DFT results

hybrid DFT (HSE06) run on 2H-molybdenum diselenide, Fe_Mo (remark: a charge may not be stable; unreliable, as a larger cell changes the relaxation energy greatly; this method missed its lab check on levels) finished: lattice reorganization energy λ (h⁺ capture, initial q = -1) = 0.09 eV, average phonon energy ⟨ħω⟩ for hole trapping at a defect of charge -1 = 18 meV
hybrid DFT (HSE06) run on hexagonal lanthana (P-3m1), C_La, net spin 1 μB at charge 0 and 0 μB at charge -1, in a metastable form at charge 0 (remark: it has rearranged away from the named sites; one charge is never the lowest (negative U); such values missed their lab check) finished: Franck–Condon shift dFC in charge state 0, from the geometry of charge state -1 = 1.89 eV, Franck–Condon shift dFC in charge state -1, from the geometry of charge state 0 = 1.94 eV
HISS run on gallium(III) nitride, Fe_Ga–V_N, net spin 5 μB at charge +3 and 4 μB at charge +2, in a metastable form at charge +2 (remark: such values missed their lab check) finished: Franck–Condon shift dFC in charge state +3, from the geometry of charge state +2 = 0.74 eV, Huang–Rhys factor in charge state +3, starting from the geometry of charge state +2 = 30, effective phonon energy ħΩ in charge state +3, along the +3/+2 configuration coordinate = 21 meV, Franck–Condon shift dFC in charge state +2, from the geometry of charge state +3 = 1.21 eV, Huang–Rhys factor in charge state +2, starting from the geometry of charge state +3 = 45, effective phonon energy ħΩ in charge state +2, along the +3/+2 configuration coordinate = 25 meV
DD-r2SCAN run on cubic Sc2O3 (Ia-3), Zr on Sc's site, on the Sc site with 6 O neighbours at a mean 2.12 Å, net spin 0 μB at charge +1 and 1 μB at charge 0 (remark: one charge is never the lowest (negative U); such values missed their lab check) finished: Franck–Condon shift dFC in charge state +1, from the geometry of charge state 0 = 1.42 eV, Huang–Rhys factor in charge state +1, starting from the geometry of charge state 0 = 31, effective phonon energy ħΩ in charge state +1, along the +1/0 configuration coordinate = 41 meV, effective phonon energy ħΩ in charge state 0, along the +1/0 configuration coordinate = 39 meV, FWHM at 0 K of the luminescence from hole capture by a centre of charge 0 = 0.63 eV
DD-r2SCAN run on monoclinic gallium(III) oxide, Hf_Ga–V_O, on the Ga site with 6 O neighbours at a mean 2.00 Å and the O site with 4 Ga neighbours at a mean 2.01 Å, net spin 1 μB at charge +2 and 0 μB at charge +1, in a metastable form at charge +2 and +1 (remark: one charge is never the lowest (negative U); the pair isn't bound at some charges; such values missed their lab check) finished: Franck–Condon shift dFC in charge state +2, from the geometry of charge state +1 = 1.30 eV, Huang–Rhys factor in charge state +2, starting from the geometry of charge state +1 = 47, effective phonon energy ħΩ in charge state +2, along the +2/+1 configuration coordinate = 23 meV, Franck–Condon shift dFC in charge state +1, from the geometry of charge state +2 = 1.30 eV, Huang–Rhys factor in charge state +1, starting from the geometry of charge state +2 = 42, effective phonon energy ħΩ in charge state +1, along the +2/+1 configuration coordinate = 26 meV
HISS run on gallium(III) arsenide, Sn_Ga–V_Ga, net spin 1 μB at charge -1 and 0 μB at charge -2 (remark: such values missed their lab check) finished: Franck–Condon shift dFC in charge state -1, from the geometry of charge state -2 = 0.23 eV, Huang–Rhys factor in charge state -1, starting from the geometry of charge state -2 = 18, effective phonon energy ħΩ in charge state -1, along the -1/-2 configuration coordinate = 12 meV, Franck–Condon shift dFC in charge state -2, from the geometry of charge state -1 = 0.35 eV, Huang–Rhys factor in charge state -2, starting from the geometry of charge state -1 = 24, effective phonon energy ħΩ in charge state -2, along the -1/-2 configuration coordinate = 14 meV
HISS run on monoclinic hafnia (P2_1/c), Ti_Hf–H_i, net spin 1 μB at charge -2 and 2 μB at charge -3 (remark: the pair isn't bound at some charges; such values missed their lab check) finished: Franck–Condon shift dFC in charge state -2, from the geometry of charge state -3 = 1.11 eV, Huang–Rhys factor in charge state -2, starting from the geometry of charge state -3 = 19, effective phonon energy ħΩ in charge state -2, along the -2/-3 configuration coordinate = 53 meV, Franck–Condon shift dFC in charge state -3, from the geometry of charge state -2 = 1.08 eV, Huang–Rhys factor in charge state -3, starting from the geometry of charge state -2 = 20, effective phonon energy ħΩ in charge state -3, along the -2/-3 configuration coordinate = 48 meV
DD-r2SCAN run on 4H-silicon carbide, Ge_Si–S_C, on the hexagonal site of C and the hexagonal site of Si, net spin 1 μB at charge +1 and 0 μB at charge 0 (remark: the pair isn't bound at some charges; such values missed their lab check) finished: Franck–Condon shift dFC in charge state +1, from the geometry of charge state 0 = 0.61 eV, Huang–Rhys factor in charge state +1, starting from the geometry of charge state 0 = 11, effective phonon energy ħΩ in charge state +1, along the +1/0 configuration coordinate = 53 meV, Franck–Condon shift dFC in charge state 0, from the geometry of charge state +1 = 0.40 eV, Huang–Rhys factor in charge state 0, starting from the geometry of charge state +1 = 6.6, effective phonon energy ħΩ in charge state 0, along the +1/0 configuration coordinate = 53 meV
DFT (r2SCAN) run on alpha-Al2O3 (R-3c), Si on Al's site, net spin 0 μB at charge +1 and 1 μB at charge 0 (remark: one charge is never the lowest (negative U); such values missed their lab check) finished: Franck–Condon shift dFC in charge state +1, from the geometry of charge state 0 = 2.81 eV, Huang–Rhys factor in charge state +1, starting from the geometry of charge state 0 = 43, effective phonon energy ħΩ in charge state +1, along the +1/0 configuration coordinate = 62 meV, effective phonon energy ħΩ in charge state 0, along the +1/0 configuration coordinate = 45 meV, FWHM at 0 K of the luminescence from hole capture by a centre of charge 0 = 0.83 eV
HISS run on rutile TiO2 (P42/mnm), Tc on Ti's site, net spin 3 μB at charge -2 and 4 μB at charge -3 (remark: a lower electronic state was found; depends on the cell's size; such values missed their lab check) finished: Franck–Condon shift dFC in charge state -2, from the geometry of charge state -3 = 1.11 eV, Huang–Rhys factor in charge state -2, starting from the geometry of charge state -3 = 15, effective phonon energy ħΩ in charge state -2, along the -2/-3 configuration coordinate = 68 meV, Franck–Condon shift dFC in charge state -3, from the geometry of charge state -2 = 0.94 eV, Huang–Rhys factor in charge state -3, starting from the geometry of charge state -2 = 13, effective phonon energy ħΩ in charge state -3, along the -2/-3 configuration coordinate = 63 meV
DD-r2SCAN run on bixbyite indium(III) oxide, Co_In, on the In site with 6 O neighbours at a mean 2.18 Å, net spin 4 μB at charge 0 and 3 μB at charge -1 (remark: such values missed their lab check) finished: Franck–Condon shift dFC in charge state 0, from the geometry of charge state -1 = 0.93 eV, Huang–Rhys factor in charge state 0, starting from the geometry of charge state -1 = 17, effective phonon energy ħΩ in charge state 0, along the 0/-1 configuration coordinate = 51 meV, Franck–Condon shift dFC in charge state -1, from the geometry of charge state 0 = 0.94 eV, Huang–Rhys factor in charge state -1, starting from the geometry of charge state 0 = 19, effective phonon energy ħΩ in charge state -1, along the 0/-1 configuration coordinate = 46 meV
HISS run on monoclinic IGZO (P2/m), Al_Ga–V_Zn, with its cations ordered, net spin 0 μB at charge 0 and 1 μB at charge -1, in a metastable form at charge 0 (remark: one charge is never the lowest (negative U); may be a broken-symmetry spin state; such values missed their lab check) finished: Franck–Condon shift dFC in charge state 0, from the geometry of charge state -1 = 1.15 eV, Franck–Condon shift dFC in charge state -1, from the geometry of charge state 0 = 1.57 eV
DD-r2SCAN run on beta-silicon nitride (P6_3/m), Tc_Si, net spin 2 μB at charge -5 and 1 μB at charge -6 (remark: an unsure charge correction; such values missed their lab check) finished: Franck–Condon shift dFC in charge state -5, from the geometry of charge state -6 = 0.79 eV, Huang–Rhys factor in charge state -5, starting from the geometry of charge state -6 = 13, effective phonon energy ħΩ in charge state -5, along the -5/-6 configuration coordinate = 53 meV, Franck–Condon shift dFC in charge state -6, from the geometry of charge state -5 = 0.81 eV, Huang–Rhys factor in charge state -6, starting from the geometry of charge state -5 = 13, effective phonon energy ħΩ in charge state -6, along the -5/-6 configuration coordinate = 54 meV
HISS run on antiferrodistortive STO, V_Ti, net spin 1 μB at charge -3 and 0 μB at charge -4 (remark: one charge is never the lowest (negative U); depends on the cell's size; may include a distortion of the host itself; from an extrapolated curve; such values missed their lab check) finished: Franck–Condon shift dFC in charge state -3, from the geometry of charge state -4 = 1.68 eV, Huang–Rhys factor in charge state -3, starting from the geometry of charge state -4 = 47